Simulation summary

1. clean TiN(100) surface, inhibitor layer of pivalic acid (bound by tBuCOOH → C5H9O2* + ½ H2), A = 1.78 nm² per cell: optB88-vdW//r²SCAN+rVV10 (remark: r2SCAN+rVV10 missed its lab check on layers' densities and losses; its electronic state is in doubt) incremental reaction energy per molecule from 0 to 0.6 molecules per nm² -2.52 eV, incremental reaction energy per molecule from 0.6 to 1.1 molecules per nm² -2.61 eV, incremental reaction energy per molecule from 1.1 to 1.7 molecules per nm² -2.72 eV, incremental reaction energy per molecule from 1.7 to 2.2 molecules per nm² -2.77 eV, incremental reaction energy per molecule from 2.2 to 2.8 molecules per nm² -2.87 eV, incremental reaction energy per molecule from 2.8 to 3.4 molecules per nm² -2.26 eV
2. (110) face of bare tungsten, ordered monolayer of the sulfonic acid C6H6O3S (R-SO3H → RSO3* + ½ H2, R = phenyl): optB88-vdW on rev-vdW-DF2 geometries (remark: not checked against measurements; a small difference, which magnifies errors) energy change per molecule added on taking the packing density from 3.54 to 4.04 per nm² (negative if energy is released) -4.1 eV, energy change per molecule added on taking the packing density from 4.04 to 4.72 per nm² (negative if energy is released) -3.5 eV